Calculated properties

| Formula | Symmetry | System | Functional | Remark | Result |
|---|---|---|---|---|---|
| FeB | I41/amd | (112) surface, ending in B over Fe | DFT (r2SCAN) | - | tensile surface stress averaged over directions 5.0 N/m |
| Mg3WN4 | Pmn2_1 | Mg_i | hybrid DFT (HSE06) | - | transition level above valence band (+2/+1) 3.52 eV; transition level below conduction band (+2/+1) 1.31 eV |
| Sr4RhO6 | R-3c | neutral V_O, O-rich | DFT (r2SCAN) | - | defect formation energy 3.5 eV |
| Zn2(BO3)(OH) | P21 | (10-1) surface, ending in OH over Zn, from the bulk band edges | hybrid DFT (HSE06) | - | electron affinity 1.5 eV |
| SrYCuSe2S | Cmcm | (001) surface plane, top layer a half layer of SrCuS, then Se, from the bulk band edges | DFT (r2SCAN) | - | ionization potential 4.7 eV |
| GdBi2O4Cl | P4/mmm | neutral V_Cl, Cl-rich | DFT (r2SCAN) | - | defect formation energy 3.0 eV |
| monoclinic Gd2MoO6 | - | neutral V_Gd, site 4e at 0 0.63 0.25, Gd-rich | DFT (r2SCAN) | - | defect formation energy 11.1 eV |
| CaLa2B10O19 | C2 | (001) surface plane, top layer a half layer of O, then O and LaBO2, from the bulk band edges | hybrid DFT (HSE06) | - | ionization potential 7.7 eV |
| CeAu4Cd2 | I4/mmm | (101) surface plane, top layer a half layer of Ce, then Cd | DFT (r2SCAN) | - | tensile surface stress averaged over directions 0.9 N/m |
| Ba4IrO6 | R-3c | (10-11) surface plane, top layer a half layer of O, then a half layer of Ir, a half layer of O and Ba | DFT (r2SCAN) | - | moment within spheres of topmost atoms (Ir) 0.69 μB |
| zinc-blende GaAs | F-43m | N on As's site next to O on As's site | hybrid DFT (HSE06) | - | net spin moment (charge +1) 0 μB |
| BeGeAsP | I2_12_12_1 | (001) surface plane, top layer a half layer of As, then BeGe, from the bulk band edges | hybrid DFT (HSE06) | - | ionization potential 5.7 eV |
| AgGaGeS4 | I-4 | Ga on Ag's site | hybrid DFT (HSE06) | further charges may be stable | transition level above valence band (+2/0) 1.75 eV; transition level below conduction band (+2/0) 1.32 eV |
| Y2CoB10 | Pbam | (010) surface plane, top layer Y, then 2 B | DFT (r2SCAN) | - | work function 2.8 eV |
| ScRuP | P-62m | neutral V_P, site 1a at 0 0 0, P-rich | DFT (r2SCAN) | - | unrelaxed formation energy 3.98 eV; change of net moment 0.0 μB |
| zincblende BN | - | S_N-C_B complex | hybrid DFT (HSE06) | C_B–S_N(-2) can rearrange into a lower defect; C_B–S_N(-2) has rearranged away from the named sites; C_B–S_N can rearrange into a lower defect | metastable transition level above valence band (-1/-2) 5.36 eV; metastable transition level below conduction band (-1/-2) 0.43 eV |
| Sr2CaBi2 | P-3m1 | (10-10) surface plane, top layer a half layer of Ca, then SrBi | r²SCAN+rVV10 | - | surface energy 0.6 J/m² |
| Mg2Ti3O8 | P6_3mc | F_O, site 6c at 0.16 0.84 0.27 | r²SCAN with HSE06 band edges | further charges may be stable | zero phonon line (hole capture at charge 0) 3.56 eV; relaxation energy (hole capture at charge 0) 0.76 eV; mean phonon energy (hole capture at charge 0) 75 meV; lower bound on the Huang Rhys factor (hole capture at charge 0) 10.1; classical barrier to nonradiative capture (hole capture at charge 0) 2.58 eV; emission peak if radiative (hole capture at charge 0) 2.80 eV |
| GaP | - | diffusion of P-site S via P vacancies, doubly negative | RPA+ on r²SCAN's orbitals | r2SCAN's own value at that k-point differs by 0.33 eV from that with the cell's usual sampling, so the defect's levels disperse or its state differs; this method missed its lab check | migration barrier (in all three dimensions) 2.95 eV |
| Ge2Sb2Se5 | P-3m1 | - | hybrid DFT (HSE06) | - | calculated layer band gap 0.92 eV |
| SrRuF6 | P-1 | (10-1) surface plane, top layer F, then F and F | DFT (r2SCAN) | - | filled surface states above valence top 0.22 eV; tensile surface stress averaged over directions 0.7 N/m |
| La3MgAlS7 | P63 | Al vacancy | r²SCAN with HSE06 band edges | further charges may be stable | transition level above valence band (+3/+2) 0.92 eV; transition level below conduction band (+3/+2) 2.45 eV; transition level above valence band (+2/+1) 0.95 eV; transition level below conduction band (+2/+1) 2.42 eV; transition level above valence band (+1/-1) 1.28 eV; transition level below conduction band (+1/-1) 2.09 eV |
| LaMg3Bi3 | R-3 | La_Mg | r²SCAN+rVV10 with HSE06 band edges | - | unpaired electrons (charge +1) 0.00; unpaired electrons (charge 0) 1 |
| MgSO4·H2O | C2/c | interstitial H | r²SCAN with HSE06 band edges | - | transition level above valence band (+1/-1) 3.99 eV; transition level below conduction band (+1/-1) 3.68 eV |
| corundum (Al2O3) | - | H_i-N_O complex | DFT (r2SCAN) | - | transition level above valence band (+2/+1) -0.32 eV; transition level above valence band (+1/0) 0.36 eV; transition level above valence band (0/-2) 6.06 eV |
| zincblende SiGe | - | B_Ge-As_Si complex, an ordered alloy | hybrid DFT (HSE06) | - | binding energy (positive if they attract) (As_Si(+1) + B_Ge(-1) → As_Si–B_Ge(0)) 0.27 eV |
| KAgHfTe2Se | P2_1/m | V_K, in the growth that favours it most | r²SCAN+rVV10 with HSE06 band edges | - | formation energy with Fermi level in mid gap -0.02 eV |
| MnFeAl4 | P4/mmm | (101) surface plane, top layer 2 Al, then MnFe | DFT (r2SCAN) | - | surface energy 1.9 J/m² |
| ZnAl0.5V1.5O4 | I4_1/a | statistically disordered mixed crystal | r²SCAN+U | - | volume 10 Å³ per atom |
| MnRu6Si5 | Cmmm | (100) surface plane, top layer MnRu6Si5, then MnRu6Si5 | DFT (r2SCAN) | - | tensile surface stress averaged over directions 4.1 N/m |
| In1.8Sc0.2Ge2O7 | C2/m | statistically disordered mixed crystal | hybrid DFT (HSE06) | - | calculated band gap 4.0 eV |
| YFe2Al10 | Cmcm | dilute Si solute | DFT (r2SCAN) | it replaces Al; with a chemical potential of -0.11 eV for the replaced atom | heat of solution from its element -0.03 eV |